Calculated properties

We ran HSE06+D3(BJ) on a two-dimensional crystal of Nb2 Pd1 Te6 in C2/m (N = 2 layers) and found that its electronic DOS in a window of about ±0.2 eV centered on the Fermi energy is 0.211 states/eV per atom.